YHBrI (P63mc), sheet, 3 layers; HSE06+D3; out-of-plane distance between the outermost atoms 19.18 Å; average spacing between neighboring layers 7.590 Å
HfSi3O8 (Immm); DFT (r2SCAN); hole effective mass mh* harmonically averaged over directions 1.554 m_0
trigonal CoSe2 (P-3m1), sheet, layer count 1; PET-OMat-S (machine-learned potential) (remark: doubtful: it includes the strain energy of another functional's geometry); heat of formation -0.3 eV atom⁻¹
RuFeIr3, (001) film, about 10 Å thick (on the ordered crystal's own axes), with Pd for the outermost Ir; DFT-PBEsol; magnetic moment 0.3 μB per atom
monoclinic Pt4CuSn (C2/m), (100) surface, film 8.8 angstroms in thickness; r²SCAN+D3(BJ); E_vac − EF 5.1 eV
tetragonal YNpSb2 (P4/mmm); PET-OMat-S (machine-learned potential); Voigt–Reuss–Hill shear modulus 28.90 GPa; polycrystalline Young's modulus (Hill) 74.02 GPa; ΔH_mix relative to NpSb (Fm-3m) and YSb (Fm-3m) 5.654 meV per atom; ν (Hill average) 0.281
β-TaNO (P2_1/c), (110) surface, film 10.5 angstroms in thickness; DFT (LDA); ionization energy 5.5 eV
cubic VMnFeCo (F-43m); DFT-PBEsol (remark: doubtful); magnetic moment 1.2 μB per atom